Calculated properties

Crystal & Space group & System & Method & Result \\
\hline
Al$_6$CoNi$_2$ & P-31m & - & DFT (PBEsol) & calculated density 4.636 g/cm^3; mean nearest-neighbour distance 2.435 angstrom; cell parameter a 4.809 angstrom; length of lattice vector c 6.048 angstrom; average distance from Ni to its 6 nearest neighbors 2.444 angstrom; average distance from Co to its 6 nearest neighbors 2.433 angstrom \\
YAl$_2$GaN$_4$ & P2/m & - & DFT (PBEsol) & theoretical bandgap energy 0.8 eV \\
Fe$_8$CN & Fm-3m & - & DFT (PBE) & calculated density 7.220 g/cm^3; mean nearest-neighbour distance 2.050 angstrom; cell parameter a 7.577 angstrom; average distance from N to its 6 nearest neighbors 1.892 angstrom; average distance from C to its 6 nearest neighbors 1.897 angstrom \\
Ag4WO4 & I4/mmm & - & DFT-LDA & elastic stiffness c11 195.7 GPa; elastic stiffness c12 169.8 GPa; elastic stiffness c13 91.72 GPa; elastic stiffness c33 155.3 GPa; elastic stiffness c44 -1.66 GPa \\
L21 MgNi$_2$Sn & - & (110)-oriented surface, thickness t = 4.4 Å & DFT (PBE) & work function Φ 3.8 eV \\
NiAs-type chromium antimonide & P6$_3$/mmc & (10-10)-oriented surface, thickness t = 13.7 Å & r²SCAN+rVV10 & work function Φ 5.0 eV \\
NaCu$_3$TiSe$_4$ & P-43m & - & MACE-MPA-0 (machine-learned potential) & atomic volume 23 A^3/atom \\
Fe$_2$PtNi$_9$ & P-3m1 & (0001)-oriented surface, thickness t = 6.2 Å & EAM (force field) & specific surface energy 1.7 J m-2 \\